Computed values

1. an isolated pair of neutral Y and Xe atoms, lowest electronic state found, head-on collision, by centre-of-mass energy: scalar-relativistic MP2 (remark: not checked against measurements) minimum interatomic separation R_min in a collision at 3000 eV 0.501 angstrom
2. isolated system of one neutral helium atom and one neutral germanium atom, lowest electronic state found, head-on collision, by centre-of-mass energy: scalar-relativistic r²SCAN (remark: not checked against measurements) minimum interatomic separation R_min in a collision at 1 eV 1.601 angstrom, minimum interatomic separation R_min in a collision at 3 eV 1.323 angstrom, minimum interatomic separation R_min in a collision at 10 eV 1.048 angstrom, minimum interatomic separation R_min in a collision at 30 eV 0.818 angstrom, minimum interatomic separation R_min in a collision at 100 eV 0.579 angstrom, minimum interatomic separation R_min in a collision at 300 eV 0.3809 angstrom
3. an isolated pair of neutral Pd and Cd atoms, lowest electronic state found, head-on collision, by centre-of-mass energy: scalar-relativistic MP2 (remark: not checked against measurements) minimum interatomic separation R_min in a collision at 1 eV 2.020 angstrom, minimum interatomic separation R_min in a collision at 3 eV 1.902 angstrom, minimum interatomic separation R_min in a collision at 10 eV 1.707 angstrom, minimum interatomic separation R_min in a collision at 30 eV 1.484 angstrom, minimum interatomic separation R_min in a collision at 100 eV 1.210 angstrom, minimum interatomic separation R_min in a collision at 300 eV 0.952 angstrom
4. isolated system of one neutral lithium atom and one neutral iodine atom, lowest electronic state found, head-on collision, by centre-of-mass energy: scalar-relativistic CCSD(T) (remark: not checked against measurements) minimum interatomic separation R_min in a collision at 1 eV 1.632 angstrom, minimum interatomic separation R_min in a collision at 3 eV 1.542 angstrom, minimum interatomic separation R_min in a collision at 10 eV 1.344 angstrom, minimum interatomic separation R_min in a collision at 30 eV 1.068 angstrom, minimum interatomic separation R_min in a collision at 100 eV 0.772 angstrom, minimum interatomic separation R_min in a collision at 300 eV 0.548 angstrom
5. isolated system of one neutral indium atom and one neutral barium atom, lowest electronic state found, head-on collision, by centre-of-mass energy: scalar-relativistic ωB97M-V (remark: not checked against measurements) minimum interatomic separation R_min in a collision at 1000 eV 0.739 angstrom, minimum interatomic separation R_min in a collision at 3000 eV 0.532 angstrom
6. isolated system of one neutral sodium atom and one neutral copper atom, lowest electronic state found, head-on collision, by centre-of-mass energy: scalar-relativistic LDA (remark: not checked against measurements) minimum interatomic separation R_min in a collision at 1 eV 1.648 angstrom, minimum interatomic separation R_min in a collision at 3 eV 1.521 angstrom, minimum interatomic separation R_min in a collision at 10 eV 1.306 angstrom, minimum interatomic separation R_min in a collision at 30 eV 1.089 angstrom, minimum interatomic separation R_min in a collision at 100 eV 0.855 angstrom, minimum interatomic separation R_min in a collision at 300 eV 0.632 angstrom
7. isolated system of one neutral oxygen atom and one neutral fluorine atom, lowest electronic state found, head-on collision, by centre-of-mass energy: scalar-relativistic ωB97M-V (remark: not checked against measurements) minimum interatomic separation R_min in a collision at 1 eV 1.051 angstrom, minimum interatomic separation R_min in a collision at 3 eV 1.001 angstrom, minimum interatomic separation R_min in a collision at 10 eV 0.898 angstrom, minimum interatomic separation R_min in a collision at 100 eV 0.592 angstrom, minimum interatomic separation R_min in a collision at 300 eV 0.4318 angstrom, minimum interatomic separation R_min in a collision at 1000 eV 0.2654 angstrom
8. an isolated pair of neutral Mo and W atoms, lowest electronic state found, head-on collision, by centre-of-mass energy: scalar-relativistic LDA (remark: not checked against measurements) minimum interatomic separation R_min in a collision at 300 eV 0.933 angstrom, minimum interatomic separation R_min in a collision at 1000 eV 0.708 angstrom, minimum interatomic separation R_min in a collision at 3000 eV 0.522 angstrom
9. isolated system of one neutral carbon atom and one neutral argon atom, lowest electronic state found, head-on collision, by centre-of-mass energy: scalar-relativistic ωB97M-V (remark: not checked against measurements) minimum interatomic separation R_min in a collision at 1000 eV 0.3134 angstrom, minimum interatomic separation R_min in a collision at 3000 eV 0.1839 angstrom
10. isolated system of one neutral beryllium atom and one neutral hafnium atom, lowest electronic state found, head-on collision, by centre-of-mass energy: scalar-relativistic ωB97M-V (remark: not checked against measurements) minimum interatomic separation R_min in a collision at 300 eV 0.575 angstrom, minimum interatomic separation R_min in a collision at 1000 eV 0.3831 angstrom, minimum interatomic separation R_min in a collision at 3000 eV 0.2452 angstrom
11. isolated system of one neutral vanadium atom and one neutral germanium atom, lowest electronic state found, head-on collision, by centre-of-mass energy: scalar-relativistic PBE0 (remark: not checked against measurements) minimum interatomic separation R_min in a collision at 1000 eV 0.532 angstrom, minimum interatomic separation R_min in a collision at 3000 eV 0.3738 angstrom
12. isolated system of one neutral zirconium atom and one neutral molybdenum atom, lowest electronic state found, head-on collision, by centre-of-mass energy: scalar-relativistic MP2 (remark: not checked against measurements) minimum interatomic separation R_min in a collision at 100 eV 1.116 angstrom, minimum interatomic separation R_min in a collision at 300 eV 0.903 angstrom, minimum interatomic separation R_min in a collision at 1000 eV 0.661 angstrom
13. isolated system of one neutral indium atom and one neutral tin atom, lowest electronic state found, head-on collision, by centre-of-mass energy: scalar-relativistic PBE0 (remark: not checked against measurements) minimum interatomic separation R_min in a collision at 1 eV 2.123 angstrom, minimum interatomic separation R_min in a collision at 3 eV 1.993 angstrom, minimum interatomic separation R_min in a collision at 10 eV 1.763 angstrom, minimum interatomic separation R_min in a collision at 30 eV 1.513 angstrom, minimum interatomic separation R_min in a collision at 100 eV 1.235 angstrom, minimum interatomic separation R_min in a collision at 300 eV 0.987 angstrom
14. isolated system of one neutral hydrogen atom and one neutral iodine atom, lowest electronic state found, head-on collision, by centre-of-mass energy: scalar-relativistic PBE0 (remark: not checked against measurements) minimum interatomic separation R_min in a collision at 1000 eV 0.2083 angstrom, minimum interatomic separation R_min in a collision at 3000 eV 0.1112 angstrom
15. isolated system of one neutral hydrogen atom and one neutral iridium atom, lowest electronic state found, head-on collision, by centre-of-mass energy: scalar-relativistic ωB97M-V (remark: not checked against measurements; lacks spin-orbit coupling, which matters here) minimum interatomic separation R_min in a collision at 1 eV 1.105 angstrom, minimum interatomic separation R_min in a collision at 3 eV 1.044 angstrom, minimum interatomic separation R_min in a collision at 10 eV 0.915 angstrom, minimum interatomic separation R_min in a collision at 30 eV 0.746 angstrom, minimum interatomic separation R_min in a collision at 100 eV 0.544 angstrom
16. isolated system of one neutral gallium atom and one neutral technetium atom, lowest electronic state found, head-on collision, by centre-of-mass energy: scalar-relativistic Hartree-Fock (remark: not checked against measurements) minimum interatomic separation R_min in a collision at 1 eV 2.156 angstrom, minimum interatomic separation R_min in a collision at 3 eV 1.921 angstrom, minimum interatomic separation R_min in a collision at 10 eV 1.646 angstrom, minimum interatomic separation R_min in a collision at 30 eV 1.385 angstrom, minimum interatomic separation R_min in a collision at 100 eV 1.091 angstrom, minimum interatomic separation R_min in a collision at 300 eV 0.840 angstrom
17. isolated system of one neutral silicon atom and one neutral cadmium atom, lowest electronic state found, head-on collision, by centre-of-mass energy: scalar-relativistic MP2 (remark: not checked against measurements) minimum interatomic separation R_min in a collision at 1 eV 1.961 angstrom, minimum interatomic separation R_min in a collision at 3 eV 1.803 angstrom, minimum interatomic separation R_min in a collision at 10 eV 1.555 angstrom, minimum interatomic separation R_min in a collision at 30 eV 1.290 angstrom, minimum interatomic separation R_min in a collision at 100 eV 1.014 angstrom, minimum interatomic separation R_min in a collision at 300 eV 0.786 angstrom
18. system of two uncharged Ga atoms in free space, lowest electronic state found, head-on collision, by centre-of-mass energy: scalar-relativistic Hartree-Fock (remark: not checked against measurements) minimum interatomic separation R_min in a collision at 1000 eV 0.569 angstrom, minimum interatomic separation R_min in a collision at 3000 eV 0.3962 angstrom
19. an isolated pair of neutral H and Sb atoms, lowest electronic state found, head-on collision, by centre-of-mass energy: scalar-relativistic Hartree-Fock (remark: not checked against measurements) minimum interatomic separation R_min in a collision at 1 eV 1.279 angstrom, minimum interatomic separation R_min in a collision at 3 eV 1.184 angstrom, minimum interatomic separation R_min in a collision at 10 eV 1.007 angstrom, minimum interatomic separation R_min in a collision at 30 eV 0.788 angstrom, minimum interatomic separation R_min in a collision at 100 eV 0.536 angstrom, minimum interatomic separation R_min in a collision at 300 eV 0.358 angstrom
20. isolated system of one neutral phosphorus atom and one neutral tellurium atom, lowest electronic state found, head-on collision, by centre-of-mass energy: scalar-relativistic r²SCAN (remark: not checked against measurements) minimum interatomic separation R_min in a collision at 1 eV 1.798 angstrom, minimum interatomic separation R_min in a collision at 3 eV 1.730 angstrom, minimum interatomic separation R_min in a collision at 10 eV 1.584 angstrom, minimum interatomic separation R_min in a collision at 30 eV 1.373 angstrom, minimum interatomic separation R_min in a collision at 100 eV 1.075 angstrom, minimum interatomic separation R_min in a collision at 300 eV 0.812 angstrom
21. isolated system of one neutral fluorine atom and one neutral platinum atom, lowest electronic state found, head-on collision, by centre-of-mass energy: scalar-relativistic ωB97M-V (remark: not checked against measurements) minimum interatomic separation R_min in a collision at 1000 eV 0.507 angstrom, minimum interatomic separation R_min in a collision at 3000 eV 0.3453 angstrom
22. isolated system of one neutral boron atom and one neutral nitrogen atom, lowest electronic state found, head-on collision, by centre-of-mass energy: scalar-relativistic ωB97M-V (remark: not checked against measurements) minimum interatomic separation R_min in a collision at 1000 eV 0.1889 angstrom, minimum interatomic separation R_min in a collision at 3000 eV 0.0970 angstrom
23. isolated system of one neutral molybdenum atom and one neutral iridium atom, lowest electronic state found, head-on collision, by centre-of-mass energy: scalar-relativistic PBE0 (remark: not checked against measurements) minimum interatomic separation R_min in a collision at 300 eV 0.951 angstrom, minimum interatomic separation R_min in a collision at 1000 eV 0.723 angstrom, minimum interatomic separation R_min in a collision at 3000 eV 0.530 angstrom
24. isolated system of one neutral copper atom and one neutral rhenium atom, lowest electronic state found, head-on collision, by centre-of-mass energy: scalar-relativistic PBE0 (remark: not checked against measurements) minimum interatomic separation R_min in a collision at 300 eV 0.863 angstrom, minimum interatomic separation R_min in a collision at 1000 eV 0.652 angstrom, minimum interatomic separation R_min in a collision at 3000 eV 0.4777 angstrom
25. system of two uncharged Xe atoms in free space, lowest electronic state found, head-on collision, by centre-of-mass energy: scalar-relativistic ωB97M-V (remark: the same calculation in r2SCAN missed its lab check on noble gases' repulsion below 80 eV) minimum interatomic separation R_min in a collision at 1 eV 2.995 angstrom, minimum interatomic separation R_min in a collision at 3 eV 2.637 angstrom, minimum interatomic separation R_min in a collision at 10 eV 2.211 angstrom, minimum interatomic separation R_min in a collision at 30 eV 1.807 angstrom, minimum interatomic separation R_min in a collision at 100 eV 1.379 angstrom, minimum interatomic separation R_min in a collision at 300 eV 1.048 angstrom
26. isolated system of one neutral aluminum atom and one neutral strontium atom, lowest electronic state found, head-on collision, by centre-of-mass energy: scalar-relativistic PBE0 (remark: not checked against measurements) minimum interatomic separation R_min in a collision at 1000 eV 0.505 angstrom, minimum interatomic separation R_min in a collision at 3000 eV 0.3293 angstrom
27. an isolated pair of neutral Cl and Cs atoms, lowest electronic state found, head-on collision, by centre-of-mass energy: scalar-relativistic ωB97M-V (remark: not checked against measurements) minimum interatomic separation R_min in a collision at 1 eV 2.029 angstrom, minimum interatomic separation R_min in a collision at 3 eV 1.942 angstrom, minimum interatomic separation R_min in a collision at 10 eV 1.746 angstrom, minimum interatomic separation R_min in a collision at 30 eV 1.475 angstrom, minimum interatomic separation R_min in a collision at 100 eV 1.160 angstrom, minimum interatomic separation R_min in a collision at 300 eV 0.861 angstrom
28. an isolated pair of neutral Mn and W atoms, lowest electronic state found, head-on collision, by centre-of-mass energy: scalar-relativistic PBE0 (remark: not checked against measurements; lacks spin-orbit coupling, which matters here) minimum interatomic separation R_min in a collision at 1 eV 1.748 angstrom, minimum interatomic separation R_min in a collision at 3 eV 1.616 angstrom, minimum interatomic separation R_min in a collision at 10 eV 1.432 angstrom, minimum interatomic separation R_min in a collision at 30 eV 1.252 angstrom, minimum interatomic separation R_min in a collision at 100 eV 1.037 angstrom
29. isolated system of one neutral boron atom and one neutral zinc atom, lowest electronic state found, head-on collision, by centre-of-mass energy: scalar-relativistic MP2 (remark: not checked against measurements) minimum interatomic separation R_min in a collision at 1000 eV 0.3272 angstrom, minimum interatomic separation R_min in a collision at 3000 eV 0.2006 angstrom
30. an isolated pair of neutral Sc and Au atoms, lowest electronic state found, head-on collision, by centre-of-mass energy: scalar-relativistic PBE0 (remark: not checked against measurements) minimum interatomic separation R_min in a collision at 1 eV 1.881 angstrom, minimum interatomic separation R_min in a collision at 3 eV 1.784 angstrom, minimum interatomic separation R_min in a collision at 10 eV 1.594 angstrom, minimum interatomic separation R_min in a collision at 30 eV 1.362 angstrom, minimum interatomic separation R_min in a collision at 100 eV 1.095 angstrom, minimum interatomic separation R_min in a collision at 300 eV 0.863 angstrom
31. isolated system of one neutral gallium atom and one neutral molybdenum atom, lowest electronic state found, head-on collision, by centre-of-mass energy: scalar-relativistic MP2 (remark: not checked against measurements) minimum interatomic separation R_min in a collision at 1 eV 2.018 angstrom, minimum interatomic separation R_min in a collision at 3 eV 1.853 angstrom, minimum interatomic separation R_min in a collision at 10 eV 1.599 angstrom, minimum interatomic separation R_min in a collision at 30 eV 1.356 angstrom, minimum interatomic separation R_min in a collision at 100 eV 1.078 angstrom, minimum interatomic separation R_min in a collision at 300 eV 0.835 angstrom
32. isolated system of one neutral niobium atom and one neutral technetium atom, lowest electronic state found, head-on collision, by centre-of-mass energy: scalar-relativistic Hartree-Fock (remark: not checked against measurements) minimum interatomic separation R_min in a collision at 3 eV 1.818 angstrom, minimum interatomic separation R_min in a collision at 10 eV 1.561 angstrom, minimum interatomic separation R_min in a collision at 30 eV 1.348 angstrom, minimum interatomic separation R_min in a collision at 100 eV 1.117 angstrom, minimum interatomic separation R_min in a collision at 300 eV 0.905 angstrom, minimum interatomic separation R_min in a collision at 1000 eV 0.672 angstrom